Task: estimate the HSEsol result for CdSb2 [Pa-3, No. 205].
Answer: N(E) within ~0.4 eV of EF 0.538 states/eV per atom

Q: What does r2SCAN meta-GGA give for Pd3Pt3Ge8 [P2/m]?
A: The N(E) within ~0.4 eV of EF is 0.337 states/eV per atom.

Task: estimate the r2SCAN meta-GGA result for Ba2Mg4PdPt [Pm, No. 6].
Answer: N(E) within ~0.4 eV of EF 0.530 states/eV per atom

Task: estimate the BEEF-vdW result for Ba6NiAg [P-31c, No. 163].
Answer: N(E) within ~0.4 eV of EF 1.041 states/eV per atom

Q: What does DFT (PBEsol) give for Pt4NiAg [P4/mmm] (no spin)?
A: The N(E) within ~0.4 eV of EF is 1.279 states/eV per atom and the ΔE relative to the ferromagnetic (FM) start is 24.68 meV per Ni atom.

Q: What does DFT (PBEsol) give for V3W6Mo2 [C2/m, No. 12]?
A: The N(E) within ~0.4 eV of EF is 0.507 states/eV per atom, the Hill-averaged shear modulus GH is 126.5 GPa, the aggregate Young's modulus Y (VRH) is 330.5 GPa, the Poisson's ratio (Voigt–Reuss–Hill average) is 0.306, the longitudinal sound speed in the polycrystalline material is 5.553 km s⁻¹ and the transverse wave speed cT in a polycrystalline solid is 2.935 km s⁻¹.

Task: estimate the r²SCAN+rVV10 result for Fe3Ga2Si4 [Cmcm, No. 63].
Answer: N(E) within ~0.4 eV of EF 0.311 states/eV per atom

Q: What does r2SCAN meta-GGA give for ordered Hf1.5Ti0.5CS [P-3m1, No. 164] (P-3m1 ordered phase, 5% dissimilar pairs)?
A: The N(E) within ~0.4 eV of EF is 0.222 states/eV per atom and the energy relative to the P3m1 ordering is 0.653 meV/atom.

Q: What does DFT (PBEsol) give for BaV5O8 [P4/m, No. 83] (lattice parameters set to BaNb5O8 values)?
A: The N(E) within ~0.4 eV of EF is 0.376 states/eV per atom.

Task: estimate the DFT-LDA result for Mo2As2P [Cm, No. 8].
Answer: N(E) within ~0.4 eV of EF 0.277 states/eV per atom

Q: What does r2SCAN meta-GGA give for Pd6Au5Ag [P2/m, No. 10] (remark: doubtful: the average over energy may be far from the value at the Fermi level itself, and can even change the other way)?
A: The N(E) within ~0.4 eV of EF is 0.742 states/eV per atom.

Task: estimate the rev-vdW-DF2 result for HfMo3Se2Te6 [P3m1, No. 156].
Answer: N(E) within ~0.4 eV of EF 0.283 states/eV per atom

Task: estimate the HSE06 hybrid DFT result for Hf6NO [P3, No. 143].
Answer: N(E) within ~0.4 eV of EF 0.342 states/eV per atom

Task: estimate the BLYP result for ordered Zr0.75Ti0.25Sb0.5As0.5 [P3m1, No. 156] (P3m1 ordered phase, 20% dissimilar pairs).
Answer: N(E) within ~0.4 eV of EF 0.416 states/eV per atom

Task: estimate the r2SCAN meta-GGA result for Ti6Fe5Al [Immm, No. 71] (at 8 gigapascals).
Answer: N(E) within ~0.4 eV of EF 0.674 states/eV per atom

Q: What does HSE06 hybrid DFT give for WSnSSe2Te [P3m1, No. 156]?
A: The N(E) within ~0.4 eV of EF is 0.150 states/eV per atom.

Q: What does r²SCAN+rVV10 give for Pd3Ni3GeSi5 [P4mm, No. 99] (-3.6% [110] uniaxial strain, lateral dimensions fixed)?
A: The N(E) within ~0.4 eV of EF is 0.273 states/eV per atom, the energy relative to the unstrained structure is 17.39 meV/atom and the uniaxial stress (tension positive) is -12.44 GPa.

Task: estimate the r2SCAN meta-GGA result for Ru5Rh [C2/m, No. 12] (ε_biax = -1.2% in the (001) plane).
Answer: N(E) within ~0.4 eV of EF 0.834 states/eV per atom and ⟨σ∥⟩ (tension positive) -8.037 GPa

Q: What does DFT (PBEsol) give for ordered Sn0.5Ge0.5AlP2 [Amm2, No. 38] (Amm2 ordered phase, 100% dissimilar pairs)?
A: The N(E) within ~0.4 eV of EF is 0.216 states/eV per atom and the energy relative to the Fmm2 ordering is 4.950 meV/atom.

Q: What does DFT (PBEsol) give for SrLa2Al2Ge4 [P-1, No. 2] (P-1-type ordering)?
A: The N(E) within ~0.4 eV of EF is 0.436 states/eV per atom and the energy relative to the Cm ordering is -4.591 meV/atom.

Task: estimate the AM05+SOC result for UWB4 [Cmmm] (+3% biaxial strain in the (001) plane).
Answer: N(E) within ~0.4 eV of EF 0.851 states/eV per atom

Task: estimate the DFT (PBEsol) result for MnAl6 [Cmcm] (-1.6% uniaxial strain along [010]).
Answer: N(E) within ~0.4 eV of EF 0.327 states/eV per atom, energy relative to the unstrained structure 2.170 meV/atom and uniaxial stress (tension positive) -2.941 GPa

Q: What does r2SCAN meta-GGA give for Y2FeCoGe4 [P1, No. 1]?
A: The N(E) within ~0.4 eV of EF is 0.513 states/eV per atom.

Q: What does TM give for MgCoO2 [P4/mmm, No. 123] (remark: not the ground state)?
A: The N(E) within ~0.4 eV of EF is 0.533 states/eV per atom, the electron spin polarization in an energy window around EF is -41.83 % and the max. atomic spin moment ms is 2.170 μB.